Crystal, Space group, Functional, Result
Fe3Rh5, P4/mmm, DFT-r2SCAN, max. atomic moment 3.37 μ_B; magnetisation μ0M 0.00 T; Fermi-level spin polarization magnitude 0.0 %; FM stabilisation energy against the most favourable competing order -30 meV per magnetic atom
La2YMn3P3O3, Pmmn, DFT-r2SCAN, max. atomic moment 3.68 μ_B; magnetisation μ0M 0.00 T
Mn2SnO6, P42/mnm, DFT-r2SCAN, max. atomic moment 2.46 μ_B; magnetisation μ0M 0.00 T; FM stabilisation energy against the most favourable competing order -41 meV per magnetic atom
K2CoO2, P212121, DFT-r2SCAN, max. atomic moment 2.20 μ_B; magnetisation μ0M 0.00 T; FM stabilisation energy against the most favourable competing order -40.7 meV per magnetic atom